DFT results

orthorhombic YFeO₃(110) on trigonal SiO₂(10-10)
functional: r2SCAN+rVV10
work of separation per unit area: 2.45 J/m²
potential step due to the interface dipole: -2.08 eV

P6322 CaTa4O11(10-12) on Pna21 ZnGeN2(100)
functional: r2SCAN+rVV10
work of separation per unit area: 1.53 J/m²
potential step due to the interface dipole: -0.20 eV